Calculated properties

Cs3InS3 (C2/m), at 300 K / r2SCAN+rVV10 / lattice thermal conductivity 0.55 W m⁻¹ K⁻¹ / isotopically pure κph 0.55 W m⁻¹ K⁻¹ / lattice contribution to the thermal conductivity with 100 nm grains 0.46 W m⁻¹ K⁻¹ / lattice contribution to the thermal diffusivity 0.51 mm²/s / constant-volume heat capacity 1.08 MJ/(m³ K) / anharmonic phonon line width in % of frequency (heat-capacity-weighted average) 6.3